Simulation summary

When the point defect Te<sub>P</sub> in monoclinic ZnGePAs (Cc) (1 in every 8 substituted) is calculated with PET-OMat-S (machine-learned potential), the energy of substitution is 0.57 eV.
We ran HSEsol on a neutral Br-on-Y antisite in a sheet of YBr3 (32-atom cell) and found that its electron affinity is 6.83 eV.